Simulation summary

Formula	Space group	Case	Functional	Remark	Result
MnFe4B2P	Fmmm, no. 69	Se at the P position, site fraction 1/4	HSE12	-	total spin moment m_s of the cell 52.7 μB; largest local magnetic moment (spin contribution) 3.181 μB
In7P3As4	R3m	neutral In vacancy (site 4 of 7), 42-atom cell	r²SCAN+D3(BJ)	doubtful: the moment doesn't fit the electron count, so bands are partly filled on this k-mesh	total spin moment m_s of the cell 1.868 μB; largest local magnetic moment (spin contribution) 0.415 μB
Mg2ScTaO6	R3, no. 146	Ti at the Sc position, site fraction 1/4	mBEEF	-	total spin moment m_s of the cell 1 μB; largest local magnetic moment (spin contribution) 0.855 μB
Cs2Sr2AsBi	P4mm, no. 99	neutral As vacancy defect, simulation box of 24 atoms	r2SCAN	-	total spin moment m_s of the cell 1 μB; largest local magnetic moment (spin contribution) 0.054 μB
L12 AuCu3	Pm-3m, no. 221	Fe at the Au position, site fraction 1/8	PBEsol	doubtful	total spin moment m_s of the cell 2.441 μB
Al7P4As3	P1	neutral P interstitial, 28-atom cell	r2SCAN	-	total spin moment m_s of the cell 1 μB; largest local magnetic moment (spin contribution) 0.166 μB
pilsenite (Bi4Te3)	-	Ti at the Bi position (3-fold site), site fraction 1/16	AM05	doubtful: the moment doesn't fit the electron count, so bands are partly filled on this k-mesh	total spin moment m_s of the cell 0.784 μB; largest local magnetic moment (spin contribution) 0.558 μB
Sr3Al2Hf3O12	R3	neutral Hf-on-Al antisite (site 2 of 2), 40-atom cell	r²SCAN+D3(BJ)-ATM	-	total spin moment m_s of the cell 0.908 μB; largest local magnetic moment (spin contribution) 0.103 μB
Ba2NiTe4O10Cl2	P-1, no. 2	neutral Cl vacancy defect, simulation box of 38 atoms	r2SCAN	-	total spin moment m_s of the cell 3 μB; largest local magnetic moment (spin contribution) 1.645 μB
HfZrSSe3	-	neutral Se vacancy defect (site 1 of 3) in a sheet, simulation box of 48 atoms	PBEsol	doubtful: the moment doesn't fit the electron count, so bands are partly filled on this k-mesh	total spin moment m_s of the cell 0.800 μB; largest local magnetic moment (spin contribution) 0.044 μB
MgBe2N2	P-3m1	neutral Mg vacancy, 45-atom cell	HSE06	doubtful	total spin moment m_s of the cell 0.000 μB
AlGaN2	P3m1	Zn substituting for Ga, 1 in 9	PBEsol	doubtful: the moment doesn't fit the electron count, so bands are partly filled on this k-mesh	total spin moment m_s of the cell 0.832 μB; largest local magnetic moment (spin contribution) 0.106 μB
Rb4AuI2Cl	P2/m, no. 10	Se at the Cl position, site fraction 1/4	r2SCAN	-	total spin moment m_s of the cell 1 μB; largest local magnetic moment (spin contribution) 0.846 μB
brownmillerite-type Ca2Al2O5	-	Cu at the Ca position, site fraction 1/8	LDA	-	total spin moment m_s of the cell 1 μB; largest local magnetic moment (spin contribution) 0.567 μB
InGa4Al3N8	Cm	neutral N vacancy (site 2 of 8), 32-atom cell	r2SCAN	-	total spin moment m_s of the cell 1 μB; largest local magnetic moment (spin contribution) 0.060 μB
Li6CoO4	P42/nmc, no. 137	As at the O position, site fraction 1/16	r²SCAN+rVV10	-	total spin moment m_s of the cell 13 μB; largest local magnetic moment (spin contribution) 2.583 μB